First-principles data

We ran DFT (r2SCAN) on Si solute at the Σ3 (112)[1-10] STGB in fcc Al (replacing aluminum 0.7 Å from the grain-boundary plane, one solute atom for every 0.78 nm²) (remark: this method missed its lab check) and found that its segregation energy from a substitutional site in bulk Al (negative if bound) is -0.14 eV.
When magnesium at the coincidence-lattice interface of aluminum (111) with the titanium-terminated (111) face of TiN (one solute atom per 0.90 nm², with TiN strained -1.7% and -1.7% to fit a 13:12 surface-cell match at 16.1° rotation) is calculated with DFT (PBEsol) (remark: not checked against measurements; an idealized interface, with no sites tried inside the TiN), the segregation energy from a substitutional site in bulk Al (negative if bound) (most stable site) is -0.16 eV.
We ran DFT (PBEsol) on Sn at the coincidence interface of Al(111) with Al2-terminated α-Al2O3(0001) (one solute atom per 0.83 nm², with Al2O3 strained 2.8% and 2.8% to fit a 3:1 surface-cell match at 30° rotation) (remark: not checked against measurements; an idealized interface, with no sites tried inside the Al2O3; the interface's composition is only metastable) and found that its segregation energy from a substitutional site in bulk Al (negative if bound) (most stable site) is -0.23 eV.